First-principles data

With r2SCAN, we obtain for W at the Σ11 (113)[1-10] symmetric tilt grain boundary in bcc Mo (one solute atom per 0.99 nm²) (remark: this method missed its lab check) a segregation energy from a substitutional site in bulk Mo (negative if bound) (most stable site) of 0.01 eV.